DFT results

DFT (r2SCAN) run on orthorhombic Ni3Sb (remark: metallic, and in good metals electrons carry most of the heat) finished: Pugh's ratio B/G = 3.26, speed of longitudinal sound waves = 5.19 km s⁻¹, transverse wave speed cT = 2.42 km s⁻¹, average acoustic velocity = 2.72 km s⁻¹, Debye temperature θD = 349 K, amorphous limit of the lattice thermal conductivity = 1.0 W/(m·K)
r2SCAN+rVV10 run on Sn4BiSb2 [R-3m, rhombohedral] (remark: metallic, and in good metals electrons carry most of the heat) finished: Pugh's ratio B/G = 1.70, speed of longitudinal sound waves = 3.40 km s⁻¹, transverse wave speed cT = 1.95 km s⁻¹, average acoustic velocity = 2.17 km s⁻¹, Debye temperature θD = 209 K, amorphous limit of the lattice thermal conductivity = 0.42 W/(m·K)
DFT (r2SCAN) run on La2CuGe [P2_1/m, monoclinic] (remark: metallic, and in good metals electrons carry most of the heat) finished: Pugh's ratio B/G = 2.25, speed of longitudinal sound waves = 3.62 km s⁻¹, transverse wave speed cT = 1.92 km s⁻¹, average acoustic velocity = 2.14 km s⁻¹, Debye temperature θD = 214 K, amorphous limit of the lattice thermal conductivity = 0.47 W/(m·K)
r2SCAN+U run on SrMn3(P2O7)2 [P21/c] finished: Pugh's ratio B/G = 2.04, speed of longitudinal sound waves = 6.31 km s⁻¹, transverse wave speed cT = 3.43 km s⁻¹, average acoustic velocity = 3.83 km s⁻¹, Debye temperature θD = 494 K, amorphous limit of the lattice thermal conductivity = 1.4 W/(m·K)